Simulation summary

We ran DFT-PBEsol on GaAlN2 [P3m1] (+4.5% biaxial strain in the (0001) plane, other dimensions held) (remark: doubtful) and found that its energy difference ΔE with respect to the unstrained lattice is 61.02 meV atom⁻¹.
When trigonal ordered Mg0.5Cd0.5Te [P3m1, #156] (ε_biax = -0.75% in the (0001) plane) is calculated with DFT-PBEsol, the average electron effective mass is 0.11 m_e.
We ran DFT-PBE on HfZrTi2O8 [C222] (remark: doubtful) and found that its hole effective mass mh* harmonically averaged over directions is 2.737 m_e.
We ran DFT-r2SCAN on hexagonal VMo2CrN4 [P-6m2, #187] (remark: doubtful: it includes the strain energy of another functional's geometry) and found that its formation energy is -0.69 eV per atom.
We ran SevenNet-l3i5 (machine-learned potential) on 2H-VSe2 [P63/mmc] (remark: doubtful: it includes the strain energy of another functional's geometry) and found that its formation energy is -0.69 eV per atom.
As measured, unstrained V2O3 (phase not stated) has a band gap of 0.6 eV (approximate, insulating phase below about 150 K). When karelianite (V2O3) (+1.2% [0001] uniaxial strain) is calculated with DFT-PBEsol, the theoretical Eg is 0.00 eV.
We ran HSE06@PBE on WMoSSe3 [P3m1] (+3% biaxial strain in the (0001) plane, other dimensions held) and found that its theoretical Eg is 0.78 eV.
When unstrained C (diamond, Fd-3m) is measured, the electronic permittivity is 5.7 (square of refractive index) and the refractive index is 2.41 (at 600 nm). When unstrained C (graphite, P63/mmc) is measured, the size of the birefringence is 0.5 (single crystal). When C [Fd-3m] (+3% biaxial strain in the (001) plane) is calculated with r2SCAN+D3(BJ)-ATM, the lowest optical phonon frequency at Γ (imaginary shown as negative) is 1250 1/cm, the average ε∞ is 5.881, the long-wavelength refractive index n∞ averaged over polarisation directions is 2.425 and the linear birefringence (e-ray index minus o-ray index) is -0.085.
We ran PET-MAD-S 1.6 (machine-learned potential) on hexagonal RbPb2PBr2 [P-6m2, #187] and found that its volume per atom is 32.3 A^3/atom.
When cubic Ti3Sn [Pm-3m, #221] is calculated with revPBE, the volume per atom is 18.4 A^3/atom.
We ran mBJ on anhydrite III (CaSO4) [P6_222, #180] and found that its theoretical Eg is 8.71 eV.
We ran DFT-PBE on cubic FeAg3 [Pm-3m, #221] (remark: not the ground state) and found that its formation energy is 0.37 eV per atom.